Simulation summary

melt-quenched amorphous Ta23.1Al7.7O69.2 by r²SCAN+rVV10 (remark: a learned potential made the glass; this method failed its lab check; its conductivities tend to be low) => Allen-Feldman thermal conductivity at 300 K 0.681 W/(m K), thermal diffusivity at 300 K 0.310 mm²/s
melt-quenched amorphous SiB:H (39 at.% Si, 45 at.% B and 16 at.% H, 1.946 g/cm3) by r²SCAN+rVV10 (remark: a learned potential made the glass) => Young's modulus 96.064 GPa, mean coordination 5.012, mean bond length 2.013 Å, formation energy 0.197 eV/atom, pressure -1.904 GPa
melt-quenched amorphous SiN:H (43 at.% Si, 31 at.% N and 26 at.% H, 1.986 g/cm3) by r²SCAN+rVV10 (remark: a learned potential made the glass; this method failed its lab check; its conductivities tend to be low) => Allen-Feldman thermal conductivity (600 K) 0.722 W/(m K)
amorphous Zn79Si21 oxide by r²SCAN+rVV10 (remark: a learned potential made the glass) => electronic dielectric constant 3.45, static dielectric constant 10.7
amorphous In68Sn32 oxide by r²SCAN+rVV10 (remark: a learned potential made the glass) => mean Born charge (In) 3.30 e, mean Born charge (O) -2.13 e, mean Born charge (Sn) 4.01 e
melt-quenched amorphous Ti19Zr11.8Al3O66.2 by r²SCAN+rVV10 (remark: a learned potential made the glass) => electronic dielectric constant 5.02, static dielectric constant 23.7
a-CoAlGaZr (atomic ratio Co:Al:Ga:Zr = 56:19:14:11) by DFT-r2SCAN (remark: a learned potential made the glass; this method failed its lab check) => vibrational thermal conductivity at 300 K 0.71 W/(m K)
melt-quenched amorphous ZrN (atomic ratio Zr:N = 67:33) by DFT-r2SCAN (remark: a learned potential made the glass; some cells are partly ordered; not converged) => thermopower at 300 K 0.6 μV/K